According to DFT-PBEsol, monoclinic zirconium titanium hafnium silicide (Zr₂Ti₂Hf₃Si₅) in C2, #5 (at 6 GPa) has a cell volume per atom of 16 Å^3/atom. At the DFT (r2SCAN) level, orthorhombic barium oxide (BaO₂) in Pnma, #62 (at 1.5 GPa) (remark: doubtful) shows a me* of 1.83 m₀. At the DFT-PBE level, rhombohedral In₅PSb₄ in R3m, #160 shows a ΔEf of -0.1 eV atom⁻¹. At the DFT (LDA) level, rhombohedral Si₂CGe in R3m, #160 (+1.5% uniaxial strain along [0001]) shows a density of states at the Fermi energy of 0.210 states/eV per atom, a Fermi velocity averaged over the Fermi surface of 8.442 10⁵ m/s, an E_strain of 2.031 meV atom⁻¹ and a uniaxial stress (tension positive) of 3.389 GPa. At the DFT-PBE level, cubic CoPb₂TeO₆ (+3% biaxial strain in the (001) plane) (remark: not the ground state) shows a total magnetic moment per atom of 0.3 μB/atom. According to DFT-PBE, hexagonal La₂O₂S in P-3m1, #164 (-0.75% biaxial strain in the (0001) plane) has an ε⊥ (normal to the (0001) plane) of 0.661 %. According to GFN1-xTB (tight binding), W3MoSe8 in Imm2 (-0.5% biaxial strain in the (001) plane) has a cell volume per atom of 19 Å^3/atom. At the MEAM (force field) level, FeCo3 in P-3m1 (P-3m1 order with 25% unlike pairs) shows a bulk modulus of 201 GPa.